Compound; Space group; Case; Theory; Remark; Result
interstitial In in amorphous TaB₂; -; geometry-optimized from the largest cavities, site average; RPBE on r2SCAN geometries; "not checked against measurements; a learned potential made the glass"; solution energy (against bulk In) 3.77 eV
hexagonal HfB₂; No. 191; Co interstitial; optB86b-vdW on r2SCAN geometries; "not checked against measurements; may not be converged with the cell's size; it pushes an atom of B off its site"; solution energy (against bulk Co) 6.43 eV